Calculated properties

PBEsol+D3 predicts that Ga5AlP5Sb (Pmm2, No. 25) has a heat of formation of -0.32 eV per atom.
rVV10 predicts that Na2H6PtO6 (P-3, No. 147) has a heat of formation of -1.20 eV per atom.
HSE predicts that Sc6RuTeSe (P-6, No. 174) (remark: doubtful: it includes the strain energy of another functional's geometry) has a heat of formation of -0.88 eV per atom.
BEEF-vdW gives SrPd4Bi2 (P42/mnm, No. 136) (remark: doubtful: it includes the strain energy of another functional's geometry) a heat of formation of -0.41 eV per atom.
GGA-PBEsol predicts that CdSn8 (I4/mmm) has a heat of formation of 0.02 eV per atom.
HSE06+D3(BJ) gives Ga3SeS2 (Cm) (remark: doubtful: it includes the strain energy of another functional's geometry) a heat of formation of -0.77 eV per atom.
GGA-PBEsol predicts that W4Mn5Cr3Ge2Si2 (Fmm2, No. 42) has a heat of formation of -0.12 eV per atom.
MACE-MPA-0 (machine-learned potential) gives Sc5TiAs6 (C2/m, No. 12) a heat of formation of -1.28 eV per atom.
AM05 predicts that Ni5AgIn9 (P31m, No. 157) (remark: doubtful: it includes the strain energy of another functional's geometry) has a heat of formation of -0.16 eV per atom.
optB86b-vdW predicts that CaLa2CBi (P4/mmm) (remark: doubtful: it includes the strain energy of another functional's geometry) has a heat of formation of -0.56 eV per atom.
r²SCAN predicts that NiAu2 (C2/m, No. 12) (remark: doubtful: it includes the strain energy of another functional's geometry) has a heat of formation of 0.08 eV per atom.
MACE-MPA-0 (machine-learned potential) gives TaNb2Ge6 (C222) a heat of formation of -0.32 eV per atom.
HSE predicts that SnGe2Se2Te (P3m1, No. 156) (remark: doubtful: it includes the strain energy of another functional's geometry) has a heat of formation of -0.20 eV per atom.
r²SCAN+SOC predicts that CaPdGa2Ge (I4mm, No. 107) (remark: doubtful: it includes the strain energy of another functional's geometry) has a heat of formation of -0.64 eV per atom.
HSE predicts that Cu2HgSnSeS3 (Cm, No. 8) has a heat of formation of -0.39 eV per atom.
GGA-PBEsol gives ScHf2Zr4 (R-3m) a heat of formation of 0.01 eV per atom.
LDA gives a free-standing 2D crystal of ordered MoS1.5Te0.5 (C2/m, No. 12) (1-layer) (remark: doubtful: it includes the strain energy of another functional's geometry) a heat of formation of -0.87 eV per atom.
LDA gives YNbAsO (P4/nmm) (remark: doubtful: it includes the strain energy of another functional's geometry) a heat of formation of -2.10 eV per atom.
SOGGA gives Li2TeO4 (lithium tellurate) (P4122, No. 91) (remark: doubtful: it includes the strain energy of another functional's geometry) a heat of formation of -1.62 eV per atom.
PET-OMAD-S (machine-learned potential) predicts that orthorhombic Pt3Si has a heat of formation of -0.54 eV per atom. As measured, Pt3Si (phase not stated) has a formation enthalpy of -210.9 kJ/mol.
HSE gives BaPdInGa (R3m, No. 160) (remark: doubtful: it includes the strain energy of another functional's geometry) a heat of formation of -0.64 eV per atom.
SCAN predicts that InLaGa (P-62m, No. 189) (remark: doubtful: it includes the strain energy of another functional's geometry) has a heat of formation of -0.70 eV per atom.
r²SCAN+SOC gives YbPt2B (P6222, No. 180) (remark: doubtful: it includes the strain energy of another functional's geometry) a heat of formation of -0.97 eV per atom.
MACE-MPA-0 (machine-learned potential) predicts that Ir3RuO8 (Immm, No. 71) has a heat of formation of -1.00 eV per atom.
r²SCAN+SOC predicts that Sc2AgGa2 (C2/m, No. 12) (remark: doubtful: it includes the strain energy of another functional's geometry) has a heat of formation of -0.55 eV per atom.
GGA-PBEsol gives ordered Ba1.5Sr0.5NiBiO6 (P-4m2, No. 115) a heat of formation of -1.77 eV per atom.
r²SCAN gives Cd5ZnS4TeSe (Pm, No. 6) a heat of formation of -0.74 eV per atom.
MACE-MPA-0 (machine-learned potential) gives PdAu2Sn4 (C2/m, No. 12) a heat of formation of -0.26 eV per atom.
r²SCAN predicts that SbTaO4 (Cmc21, No. 36) has a heat of formation of -2.41 eV per atom.
r²SCAN predicts that Ca2NiSi3 (P-62m) has a heat of formation of -0.52 eV per atom.
r²SCAN gives LiCuAlGaSe4 (I-4, No. 82) a heat of formation of -0.89 eV per atom.
r²SCAN+SOC predicts that BaGeP2 (I-42d, No. 122) (remark: doubtful: it includes the strain energy of another functional's geometry) has a heat of formation of -0.71 eV per atom.